Calculated properties

With rVV10, we obtain for monoclinic Ga₂AlBN₄ (Cm) (P = 6 GPa) an a of 12.83 angstrom, a b of 2.925 angstrom, a c lattice constant of 5.251 angstrom, a D_calc of 4.311 g/cc, a mean nearest-neighbour distance of 1.685 angstrom and a shortest N–neighbor distance in the first coordination shell of 1.419 angstrom. Calculations on rutile chromium dioxide (Pnnm before geometry optimization) with MACE-MPA-0 (machine-learned potential) yield a relative energy (rutile phase = 0) of 0.000 meV per atom.